We ran r²SCAN on Cu3As (I4/mmm) and found that its mass density is 8.60 g cm⁻³, its formation energy ΔEcp relative to the most competing phases is 83 meV/atom, its atomisation energy per atom is 3.56 eV per atom and its electronic density of states at the Fermi level N(EF) is 0.38 per eV per atom. Experimentally, Cu3As (cubic, I-43d) has a density of 8 g/cm³. We ran r²SCAN on a (131)-oriented AgAsO2F2 surface (Cmmm, no. 65) and found that its surface energy is 0.3 J/m². When WB3 (P-3m1) is calculated with r²SCAN, the cell volume per atom is 9 Å³ per atom. When LuTh3C4 (lutetium thorium carbide) (Cm, no. 8) is calculated with r²SCAN, the mass density is 9.80 g cm⁻³, the formation energy ΔEcp relative to the most competing phases is 92 meV/atom, the atomisation energy per atom is 6.93 eV per atom and the electronic density of states at the Fermi level N(EF) is 0.49 per eV per atom. We ran r2SCAN+rVV10 on CsSc12Zr8B4S18 (Pmm2) and found that its mass density is 4.16 g cm⁻³, its formation energy ΔEcp relative to the most competing phases is 38 meV/atom, its atomisation energy per atom is 6.04 eV per atom and its electronic density of states at the Fermi level N(EF) is 0.40 per eV per atom. When GeV16S24 (P-1, no. 2) is calculated with HSE06, the calculated bandgap is 0.6 eV. When PbMgTeO6 (P321, no. 150) is calculated with r²SCAN, the mass density is 7.03 g cm⁻³, the formation energy ΔEcp relative to the most competing phases is -33 meV/atom and the atomisation energy per atom is 4.19 eV per atom. We ran GGA-PBEsol on Cs2Rh2Cu4P5 (I4/mmm) and found that its shear elastic modulus is 36 GPa and its tensile modulus is 89 GPa. When a neutral oxygen vacancy defect in corundum-type indium(III) oxide (R-3c, no. 167) is calculated with r²SCAN, the change in total supercell magnetisation on introducing a vacancy is 0.00 μ_B. When a (010) slab of Ba6ZnSnO2 (barium zinc tin oxide) (Imm2, no. 44) is calculated with r²SCAN (remark: on (010), N next to Ba, H to Ba and O), the r2SCAN activation energy for dissociation of adsorbed NH3 is 0.21 eV and the r2SCAN TS energy for NH3 dissociation relative to the gas-phase molecule and clean surface is -0.29 eV. We ran r2SCAN, with faces that a learned potential relaxed and DFT didn't on boron trioxide (R-3c, no. 167) and found that its E_f (5 nm NP, from slabs relaxed by MLIP, not DFT) is -2.479 eV per atom. When Cu3MoAsSe3 (Pma2, no. 28) (elements: metals) is calculated with r²SCAN (remark: another defect is cheaper), the lowest energy change on exchanging the positions of two dissimilar atoms is 2.50 eV. When KGaPo2 (I4/mcm, no. 140) is calculated with r²SCAN, the net magnetization is 0.0 Bohr magnetons per atom. We ran r2SCAN+rVV10 on rubidium metaphosphate (Cmcm, no. 63) and found that its net magnetization is 0.0 Bohr magnetons per atom. We ran HSE06 on MgCdS2 (magnesium cadmium sulfide) (Pna21, no. 33) and found that its calculated Eg (direct) is 3.38 eV. We ran r²SCAN on interstitial He in Lu2ReSi3 (P63/mmc) (remark: in a cell of 12 atoms) and found that its binding energy (BE) of one additional He atom is -2.49 eV and its relaxation volume of one He interstitial is 9.8 Å^3. When KHf12B16Bi7 (Pm, no. 6) is calculated with r2SCAN+rVV10, the mass density is 10.88 g cm⁻³, the formation energy ΔEcp relative to the most competing phases is 54 meV/atom, the atomisation energy per atom is 6.32 eV per atom and the electronic density of states at the Fermi level N(EF) is 0.22 per eV per atom. When Cr11O15Cl3 (R-3, no. 148) is calculated with r2SCAN+U+rVV10, the highest magnetic moment on any atom is 2.43 μ_B, the magnetization is 0.00 T and the min(E_non-FM) − EFM is -46 meV per magnetic atom. When TiMnIrAl intermetallic (I-4m2, no. 119) is calculated with r²SCAN, the shear elastic modulus is 69 GPa and the tensile modulus is 181 GPa. When Cu4Al4TeS7 (Pm) is calculated with SCAN, the net magnetization is 0.0 Bohr magnetons per atom. When a (100)-oriented SnSiI8 surface (P213, no. 198) is calculated with r2SCAN+rVV10, the surface energy is 0.1 J/m². We ran r2SCAN+rVV10 on a (110) slab of Pb7SnTe8 (lead tin telluride) (Fm-3m, no. 225) and found that its surface energy is 0.4 J/m². We ran r²SCAN on a (101) slab of Sc3Ti3N5 (scandium titanium nitride) (C2/m, no. 12) and found that its work function φ is 2.9 eV. We ran r²SCAN on Pd13Te3 (palladium telluride) (Fd-3m, no. 227) and found that its bulk modulus B is 148 GPa.